Computed values

tBuCOOH adsorbed on amorphous Si3N4 with 4.3 NH2 and 4.3 NH per nm² (molecularly adsorbed at 0.86 per nm²) was studied in r²SCAN+rVV10 (remark: one small patch, and a learned potential made the glass; the surface is metastable, as it has a lower form), where its net Bader charge on the adsorbate equals -0.09 e and its vacuum level shift on adsorption equals 0.20 eV. Co(NO) on the Si-terminated (111) surface of CoSi2 was studied in rev-vdW-DF2, where its net Bader charge on the adsorbate equals -0.14 e, its work function change on adsorption (one adsorbate per 1.12 nm²) equals -0.07 eV and its highest harmonic wavenumber of the adsorbate equals 1828 cm-1. Al(N(CH3)2)2 adsorbed on Al/Ir-terminated IrAl(110) was studied in rev-vdW-DF2, where its net Bader charge on the adsorbate equals 0.44 e, its work function change on adsorption (one adsorbate per 1.02 nm²) equals -1.29 eV and its highest harmonic wavenumber of the adsorbate equals 2986 cm-1. Within r²SCAN+rVV10, ZrCp(NMe2)3 adsorbed on bare NiSi(010), in the setting Pnma, whose b is the shortest axis (molecularly adsorbed at 0.44 per nm²) (remark: the thin slab distorts; the surface is metastable, as it has a lower form) is found to have a net Bader charge on the adsorbate of -0.10 e and a work function change on adsorption of -1.12 eV. Within r²SCAN+rVV10, GaMe3 adsorbed on TiN(111), with a full layer of O in the places of the next N (coverage 1.08 per nm², intact) (remark: an idealized termination; at best metastable, as a reacted form is lower in r2SCAN+rVV10) is found to have a net Bader charge on the adsorbate of 0.03 e and a work function change on adsorption of 0.17 eV. CF adsorbate on the clean (111) surface of iridium (molecularly adsorbed at 0.98 per nm²) was studied in r²SCAN+rVV10, where its net Bader charge on the adsorbate equals -0.34 e, its work function change on adsorption equals 0.04 eV and its magnitude of the adsorbate's Hirshfeld spin moment equals 0.00 μB. Within rev-vdW-DF2, O adatom on Al/Rh-terminated RhAl(110) is found to have a net Bader charge on the adsorbate of -1.48 e, a work function change on adsorption (one adsorbate per 1.01 nm²) of 0.04 eV and a highest harmonic wavenumber of the adsorbate of 520 cm-1. Within rev-vdW-DF2, Ru(CO)2 on the Al-terminated (100) surface of RuAl is found to have a net Bader charge on the adsorbate of -1.95 e, a work function change on adsorption (one adsorbate per 1.07 nm²) of 1.46 eV and a highest harmonic wavenumber of the adsorbate of 1904 cm-1. TiCl4 adsorbed on a free monolayer of h-BN (coverage 0.74 per nm², intact) was studied in r²SCAN+rVV10, where its net Bader charge on the adsorbate equals -0.01 e and its vacuum level shift on adsorption equals 0.03 eV. Within r²SCAN+rVV10, pyridine adsorbed on α-cristobalite SiO2(101) with 4.9 single silanols per nm² (coverage 0.61 per nm², intact) is found to have a net Bader charge on the adsorbate of 0.09 e and a vacuum level shift on adsorption of -0.40 eV. Within r²SCAN+rVV10, OH on the bare GaAs(110) surface (molecularly adsorbed at 0.74 per nm²) is found to have a net Bader charge on the adsorbate of -0.65 e, a vacuum level shift on adsorption of 0.27 eV and a magnitude of the adsorbate's Hirshfeld spin moment of 0.01 μB. CHCHCH adsorbed on Rh(211) was studied in rev-vdW-DF2, where its net Bader charge on the adsorbate equals -0.35 e, its work function change on adsorption (one adsorbate per 1.07 nm²) equals -0.37 eV and its highest harmonic wavenumber of the adsorbate equals 2995 cm-1. CH3C(CH)NCHCHNC(CH3)CH3 adsorbed on Al/Ni-terminated NiAl(110) was studied in rev-vdW-DF2, where its net Bader charge on the adsorbate equals -1.53 e, its work function change on adsorption (one adsorbate per 1.64 nm²) equals -1.28 eV and its highest harmonic wavenumber of the adsorbate equals 3051 cm-1. CH3C(CH2)CHC(CH2)CH2 adsorbed on Ru(10-15) was studied in rev-vdW-DF2, where its net Bader charge on the adsorbate equals -0.56 e, its work function change on adsorption (one adsorbate per 1.35 nm²) equals -0.55 eV and its highest harmonic wavenumber of the adsorbate equals 3109 cm-1. Within rev-vdW-DF2, cyclo[CCH2CHCHCHCHCH2CH]/θ-CuAl2(001) (Al-terminated) is found to have a net Bader charge on the adsorbate of -2.01 e, a work function change on adsorption (one adsorbate per 1.46 nm²) of 0.08 eV and a highest harmonic wavenumber of the adsorbate of 3047 cm-1. Within r²SCAN+rVV10, AlMe3 adsorbed on amorphous HfO2 with 6.7 OH per nm² (molecularly adsorbed at 0.84 per nm²) (remark: one small patch, and a learned potential made the glass; a bond of the surface opens) is found to have a net Bader charge on the adsorbate of 0.09 e and a vacuum level shift on adsorption of 0.55 eV. dicobalt hexacarbonyl tert-butylacetylene adsorbed on bare Cu(111) (molecularly adsorbed at 0.67 per nm²) was studied in r²SCAN+rVV10 (remark: partly dissociated, with a bond stretched by over 18%), where its net Bader charge on the adsorbate equals -1.19 e and its work function change on adsorption equals -0.05 eV. Within rev-vdW-DF2, MoCp2 adsorbed on Mo/N-terminated β-Mo2N(001) is found to have a net Bader charge on the adsorbate of -0.61 e, a work function change on adsorption (one adsorbate per 1.62 nm²) of -0.53 eV and a highest harmonic wavenumber of the adsorbate of 3156 cm-1. Within rev-vdW-DF2, Al(acac) adsorbed on Al/Sc-terminated Al3Sc(111) (acac: acetylacetonate) is found to have a net Bader charge on the adsorbate of -0.39 e, a work function change on adsorption (one adsorbate per 1.16 nm²) of -1.17 eV and a highest harmonic wavenumber of the adsorbate of 3115 cm-1. Mo(PhEt)2 adsorbed on Mo(110) precovered with 9.1 NH per nm² (1.75 nm² cell, PhEt: ethylbenzene) was studied in rev-vdW-DF2 (remark: the program warned about an electronic state), where its net Bader charge on the adsorbate equals 0.02 e, its work function change on adsorption equals -0.21 eV and its highest harmonic wavenumber of the adsorbate equals 3078 cm-1. cyclo[CH(SiCl)CHCHCHCH] adsorbed on Ni-terminated δ-Ni2Si(100) (axes b < a < c) was studied in rev-vdW-DF2 (remark: some starts fell apart, so it may be short-lived), where its net Bader charge on the adsorbate equals -0.10 e, its work function change on adsorption (one adsorbate per 1.05 nm²) equals -0.31 eV and its highest harmonic wavenumber of the adsorbate equals 3095 cm-1. Within r²SCAN+rVV10, HCOOH adsorbed on 4H-SiC(0001), with one H on each top Si atom (coverage 1.02 per nm², intact) is found to have a net Bader charge on the adsorbate of -0.02 e and a vacuum level shift on adsorption of -0.02 eV. SiH3(NMe2) adsorbed on bare amorphous InGaZnO4 (molecularly adsorbed at 0.86 per nm²) was studied in r²SCAN+rVV10 (remark: one small patch, and a learned potential made the glass; at best metastable, as a reacted form is lower in r2SCAN+rVV10), where its net Bader charge on the adsorbate equals 0.28 e and its vacuum level shift on adsorption equals -0.63 eV. CCCHCC on Al/Co-terminated CoAl(110) was studied in rev-vdW-DF2, where its net Bader charge on the adsorbate equals -2.12 e, its work function change on adsorption (one adsorbate per 0.91 nm²) equals -0.31 eV and its highest harmonic wavenumber of the adsorbate equals 3030 cm-1.